Q: What does r2SCAN give for ZrCa₂O₄ in Pbam, No. 55?
A: The ρ is 4.23 g/cm3, the energy above the convex hull of competing phases is -7 meV per atom and the E_coh is 6.52 eV per atom.

Task: estimate the r2SCAN+DMFT at 600 K with J = 1.1 eV and a fixed double counting result for Ni₄CoLa in Cmmm, No. 65 (j: 1.1, double counting: fixed, bands: r2scan, kelvin: 600).
Answer: resistivity change with the assumed scattering rate scaled by 0.1 42 % and κ_e(600 K) from paramagnetic DMFT 21.2 W/(m·K)

Q: What does r2SCAN give for InGa2AlO6 in C2/c?
A: The atomic volume is 11 A^3/atom.

Task: estimate the Boltzmann equation in the hybrid HSE06 result for Ag2ZnGeTe4 in I-4.
Answer: wave-like tunneling fraction of κ_L at 300 K from the Boltzmann transport equation with HSE06 5.04 %, HSE06 anisotropy ratio (max/min) of the lattice thermal conductivity at 300 K 1.01, smallest eigenvalue of the HSE06 κ_l tensor at 300 K 1.61 W/(m·K), mean phonon Γ/ω (HSE06, 300 K) 3.4 % and mean phonon thermal conductivity at 300 K from Boltzmann transport with the HSE06 hybrid functional 1.62 W/(m·K)

Task: estimate the phonons at Γ and the response to a field (r2SCAN) result for ScNbNi2Sn2 in R3m.
Answer: DC dielectric constant specified in the AMSET settings 26.7 and effective polar-mode energy E_po 33 meV

Task: estimate the r2SCAN+rVV10 result for InAs₂Te in P4/mmm, No. 123.
Answer: atomic volume 24 A^3/atom

Task: estimate the r2SCAN result for Ru₂CoS₄ in R3m, No. 160.
Answer: modulus of rigidity 55 GPa and Young's modulus 141 GPa

Task: estimate the r2SCAN result for HfTaN2 in Pbcm.
Answer: net magnetization 0.0 μB/atom

Q: What does r2SCAN give for ZrCu₂Ba₂S₅ in C2/m, No. 12?
A: The ρ is 4.86 g/cm3, the energy above the convex hull of competing phases is -43 meV per atom and the E_coh is 4.91 eV per atom.

Task: estimate the HSE06 result for V₂CuO₆ in P1̄, No. 2.
Answer: phonon mean-free-path at a normalised accumulated thermal conductivity of 0.5 at 300 K (Peierls–Boltzmann equation, HSE06) 4.3 nm and four-phonon scattering fraction for heat-carrying phonons at 300 K (BTE, HSE06) 21.3 %

Q: What does r2SCAN give for Zn₂Sm in Imma, No. 74?
A: The intraband plasma energy at the r2SCAN level is 3.89 eV, the electrical resistivity of a square nanowire 8 nm wide at 300 K (r2SCAN) is 62.3 μΩ cm, the electrical resistivity due to phonon scattering at 77 K, calculated with Ziman's formula and the r2SCAN functional is 11.51 μΩ cm, the electron transport lifetime τ_tr at 300 K (Drude model, r2SCAN) is 5.7 fs, the temperature coefficient of resistivity (TCR) due to electron-phonon scattering at 300 K, calculated with r2SCAN is 0.346 % per K and the ratio of the largest to the smallest principal resistivity calculated with r2SCAN is 1.53.

Task: estimate the B3LYP, of the electrons alone, at long wavelengths result for Al₂Ag₂SeS₃ in C2, No. 5.
Answer: birefringence 0.074 and index of refraction 2.255